We ran rVV10 on C20H16 (space group #2) (P = 3 GPa) (remark: doubtful) and found that its effective mass of electrons is 3.22 mₑ.

When CuAgCrO4 (space group I-4) is calculated with r2SCAN, the effective mass of electrons is 0.66 mₑ.

We ran r2SCAN on MgHg2S3 (space group #8) and found that its effective mass of electrons is 0.11 mₑ.

When CuInSnTe4 (space group #82) is calculated with PBEsol (remark: doubtful: the gap is so narrow that the bands may be inverted), the effective mass of electrons is 0.50 mₑ.

We ran r2SCAN+D3(BJ) on C4H10N2O4 (space group #56) and found that its effective mass of electrons is 2.99 mₑ.

When In2AlP3 (space group #44) is calculated with PBEsol, the effective mass of electrons is 0.11 mₑ.

We ran HISS on lead sulphide (PbS) (space group #160) and found that its effective mass of electrons is 0.88 mₑ. In experiments on PbS (halite, Fm-3m), the electron mass is 0.16 m_e.

When AuAlGeSe4 (space group #82) is calculated with HSE06, the effective mass of electrons is 0.17 mₑ.

We ran optB88-vdW on RbAlSe2O8 (space group #164) and found that its effective mass of electrons is 0.50 mₑ.

We ran PBEsol on tetragonal LiYO2 (space group #141) and found that its effective mass of electrons is 0.47 mₑ.

When Cd3Zn2STe4 (space group #8) (P = 3 GPa) is calculated with LDA, the effective mass of electrons is 0.07 mₑ.

When Al4SiC4 (space group #186) (-2% isotropic strain within the (0001) plane) is calculated with r2SCAN, the effective mass of electrons is 0.33 mₑ.

When WSnO4 (space group #52) (shear strain of +3% between the [001] and [100] directions) is calculated with PBEsol, the effective mass of electrons is 1.54 mₑ.

We ran HSE06+D3 on ScSbSe3 (space group #11) (+1.6% isotropic strain within the (001) plane) and found that its effective mass of electrons is 0.59 mₑ.

When C12H8AuN5O3 (space group #5) (+1.5% isotropic strain within the (001) plane) is calculated with r2SCAN+D3(BJ) (remark: doubtful), the effective mass of electrons is 3.65 mₑ.

When N-niobia ((001)-plane biaxial strain: +2%, cell clamped out of plane) is calculated with HSE06, the effective mass of electrons is 0.78 mₑ. Experimentally, Nb2O5 (α) has an electron mass of 4 m_e (oxygen-deficient, n-type, Seebeck effect).

We ran PBEsol on BaSiS3 (space group C2/m) (on the lattice of BaSiSe3) and found that its effective mass of electrons is 0.73 mₑ.

We ran LDA on C12H12N2O2 (space group #2) (P = 3 GPa) (remark: doubtful) and found that its effective mass of electrons is 1.67 mₑ.

We ran PBEsol on CsRbLi2Te2 (space group #99) and found that its effective mass of electrons is 0.24 mₑ.

When C12O12Ru4S4 (space group #217) (P = 4.5 GPa) is calculated with rVV10, the effective mass of electrons is 2.48 mₑ.

When C5H5NS3 (space group P-1) is calculated with LDA, the effective mass of electrons is 1.05 mₑ.

We ran PBEsol on Rb2KAg3Sb2 (space group #166) (-1% isotropic strain within the (10-10) plane) and found that its effective mass of electrons is 0.32 mₑ.

When RbSeO2F (space group #11) (+0.8% isotropic strain within the (001) plane) is calculated with PBEsol (remark: doubtful), the effective mass of electrons is 1.12 mₑ.

When AlB4N5 (space group #82) is calculated with PBEsol, the effective mass of electrons is 0.41 mₑ.